DFT results

When Al$_2$AsIn$_6$Sb$_7$ in Cm, no. 8 is calculated with LAK (remark: doubtful: it includes the strain energy of another functional's geometry), the energy of mixing from In8Sb7As and Al8Sb7As in the Fmm2 structure is 7.227 meV/atom.